When Fe7Co5MnNi (P4mm) is calculated with PET-OMat-S (machine-learned potential), the formation enthalpy is -0.01 eV/atom.

When ordered Ba0.5Sr0.5IrRh2In4 (No. 10) is calculated with vdW-DF (remark: doubtful: it includes the strain energy of another functional's geometry), the formation enthalpy is -0.22 eV/atom.